crystal  space group  system  method  result
Si2H4Cl3  No. 1  -  PET-MAD, harmonic (on a structure that the potential relaxed and DFT didn't)  MLIP-predicted lowest ω_opt(Γ) (< 0 if imaginary) 29 cm-1; highest zone-centre mode wavenumber from an ML force field neglecting LO/TO splitting 2358 cm-1; MLIP-predicted frequency of the softest cell-doubling mode (negative for an unstable mode) 11 cm-1; MLIP maximum phonon frequency 2358 cm-1
Cd3Fe(SO4)4  Pm  element: Fe  PET-OMat, harmonic (on a structure that the potential relaxed and DFT didn't)  MLIP-predicted lowest ω_opt(Γ) (< 0 if imaginary) 45 cm-1; highest zone-centre mode wavenumber from an ML force field neglecting LO/TO splitting 1133 cm-1; MLIP-predicted frequency of the softest cell-doubling mode (negative for an unstable mode) 41 cm-1; imaginary soft-mode frequency from an ML potential (most negative value, 0 if none) 0 cm-1; MLIP maximum phonon frequency 1181 cm-1; mean phonon frequency ⟨ω⟩ (MLIP) 444 cm-1
Cs2TlSrBr5  Cmc21  -  PET-MAD, harmonic (on a structure that the potential relaxed and DFT didn't)  MLIP-predicted lowest ω_opt(Γ) (< 0 if imaginary) 14 cm-1; highest zone-centre mode wavenumber from an ML force field neglecting LO/TO splitting 168 cm-1; MLIP-predicted frequency of the softest cell-doubling mode (negative for an unstable mode) 7 cm-1; imaginary soft-mode frequency from an ML potential (most negative value, 0 if none) 0 cm-1; MLIP maximum phonon frequency 178 cm-1; mean phonon frequency ⟨ω⟩ (MLIP) 68 cm-1
cubic double perovskite Sr2CrRuO6  -  -  PET-OMat, harmonic (on a structure that the potential relaxed and DFT didn't)  MLIP-predicted lowest ω_opt(Γ) (< 0 if imaginary) -122 cm-1; highest zone-centre mode wavenumber from an ML force field neglecting LO/TO splitting 790 cm-1; MLIP-predicted frequency of the softest cell-doubling mode (negative for an unstable mode) -102 cm-1; imaginary soft-mode frequency from an ML potential (most negative value, 0 if none) -122 cm-1; MLIP maximum phonon frequency 790 cm-1; octahedral rotation mode frequency from a machine-learning interatomic potential (negative values denote imaginary modes) -122 cm-1